Simulation summary

ZnCd2SSe2 in Cmc21, +1.2% uniaxial deformation along [100] by mBJ => reciprocal of the direction-averaged inverse hole effective mass 0.496 mₑ
ZnCdMg2O4 in P3m1, +2.4% (0001) biaxial strain, out-of-plane dimension fixed by DFT (r2SCAN) => reciprocal of the direction-averaged inverse hole effective mass 1.085 mₑ, strain-induced change in total energy 11.83 meV atom⁻¹, average in-plane stress (tensile positive) 5.828 GPa
γ-gallium selenide in R3m, +0.5% uniaxial deformation along [11-20] by rev-vdW-DF2 => reciprocal of the direction-averaged inverse hole effective mass 0.180 mₑ, strain-induced change in total energy 0.127 meV atom⁻¹, uniaxial stress σ (positive in tension) 0.404 GPa [measured: GaSe (phase not stated): hole mass = 0.5 m_e (density-of-states, approximate value, p-type, Hall constant)]
ZrCuLa3S7 in P63, (10-10) in-plane biaxial strain of -2.4% by DFT (r2SCAN) => reciprocal of the direction-averaged inverse hole effective mass 1.465 mₑ, strain-induced change in total energy 7.431 meV atom⁻¹, average in-plane stress (tensile positive) -2.091 GPa
C9H3Cl2NO2S in C2/c, P = 1.5 GPa by rVV10 (remark: doubtful) => reciprocal of the direction-averaged inverse hole effective mass 4.329 mₑ
LiNbO2 (lithium niobite) in P63/mmc, uniaxially strained by -3.6% along [11-20], zero transverse strain by DFT (r2SCAN) => reciprocal of the direction-averaged inverse hole effective mass 0.717 mₑ, strain-induced change in total energy 19.55 meV atom⁻¹, uniaxial stress σ (positive in tension) -18.44 GPa
Si2GeC3 in Cm, (100) in-plane biaxial strain of +1.6% by DFT-PBEsol => reciprocal of the direction-averaged inverse hole effective mass 0.682 mₑ, strain-induced change in total energy 8.713 meV atom⁻¹, average in-plane stress (tensile positive) 8.381 GPa
SO2 (sulfur dioxide) in Aea2, P = 2 GPa by TM => reciprocal of the direction-averaged inverse hole effective mass 1.737 mₑ
CaPAsO6 in P312, at the lattice parameters of CaSbAsO6 by DFT (r2SCAN) (remark: doubtful) => reciprocal of the direction-averaged inverse hole effective mass 4.189 mₑ
PdSe2Br6 in P-1 by DFT (LDA) (remark: doubtful) => reciprocal of the direction-averaged inverse hole effective mass 1.172 mₑ
C16H2Br2F10N4 in P-1, P = 4 GPa by AM05 => reciprocal of the direction-averaged inverse hole effective mass 2.015 mₑ
RhBaO6Br in P312 by MS2 => reciprocal of the direction-averaged inverse hole effective mass 2.390 mₑ
Cs2AgBiBr6 (cesium silver bismuth bromide) in Fm-3m, P = 3 GPa by DFT-PBEsol => reciprocal of the direction-averaged inverse hole effective mass 0.294 mₑ
LaFBr2 in R3m, at the lattice parameters of LaFI2 by rev-vdW-DF2 => reciprocal of the direction-averaged inverse hole effective mass 2.046 mₑ
GeSb4Se7 in P-3m1 by r2SCAN+rVV10 (remark: doubtful: the gap is so narrow that the bands may be inverted) => reciprocal of the direction-averaged inverse hole effective mass 0.173 mₑ
C8H16N2O8S2 in P-1, P = 3 GPa by r2SCAN+D3(BJ) (remark: doubtful) => reciprocal of the direction-averaged inverse hole effective mass 6.094 mₑ
triclinic tetrathiafulvalene (C6H4S4), P = 1.5 GPa by SCAN => reciprocal of the direction-averaged inverse hole effective mass 2.225 mₑ
Lu2ScAlO6 in C2/m, +1.5% uniaxial strain along [010] by N12 => reciprocal of the direction-averaged inverse hole effective mass 1.299 mₑ
C30H18 in C2/c, P = 4 GPa by non-SCC DFTB+LJ (tight binding) => reciprocal of the direction-averaged inverse hole effective mass 3.437 mₑ
PbTiO3 (lead titanate) in Amm2 by GLLB-SC => reciprocal of the direction-averaged inverse hole effective mass 0.554 mₑ
RbAlP in C2/m, +1.6% uniaxial strain along [010], other dimensions held by TASK => reciprocal of the direction-averaged inverse hole effective mass 0.550 mₑ
AlWO4 in C2/m, +3% (100) biaxial strain, out-of-plane dimension fixed by r2SCAN-L (remark: doubtful) => reciprocal of the direction-averaged inverse hole effective mass 6.101 mₑ
GaSc2F9 in P-3m1, -2.4% uniaxial deformation along [0001] by DFT (LDA) (remark: doubtful) => reciprocal of the direction-averaged inverse hole effective mass 3.024 mₑ
InSbF6 in R-3 by rSCAN => reciprocal of the direction-averaged inverse hole effective mass 3.584 mₑ
K3Ag2AuAs2 in C2/m, -1.2% biaxial strain in the (001) plane by DFT (r2SCAN) => reciprocal of the direction-averaged inverse hole effective mass 0.435 mₑ, strain-induced change in total energy 1.236 meV atom⁻¹, average in-plane stress (tensile positive) -0.587 GPa
C2N2O6S2 in C2/c, P = 6 GPa by HSE06+D3(BJ) (remark: doubtful) => reciprocal of the direction-averaged inverse hole effective mass 4.957 mₑ
hexagonal tungsten trioxide in P6/mmm, +2% (11-20) biaxial strain, out-of-plane dimension fixed by LAK (remark: doubtful) => reciprocal of the direction-averaged inverse hole effective mass 1.895 mₑ
Pb2OF2 in P42/nmc, at the lattice parameters of Sn2OF2 by DFT (LDA) => reciprocal of the direction-averaged inverse hole effective mass 1.668 mₑ
Hf2Ge2TiO10 in R3m by DFT-PBEsol => reciprocal of the direction-averaged inverse hole effective mass 0.926 mₑ
PbSrH2O2ClBr in P3m1, uniaxially strained by +1.6% along [11-20], zero transverse strain by MS1 => reciprocal of the direction-averaged inverse hole effective mass 1.831 mₑ, strain-induced change in total energy 0.665 meV atom⁻¹, uniaxial stress σ (positive in tension) 0.941 GPa
C5H5NO3S in P21/c, P = 6 GPa by r2SCAN+D3(BJ) (remark: doubtful) => reciprocal of the direction-averaged inverse hole effective mass 4.351 mₑ
Ti3Si5C8 in P3m1, at the lattice parameters of Zr3Si5C8 by SCAN => reciprocal of the direction-averaged inverse hole effective mass 0.631 mₑ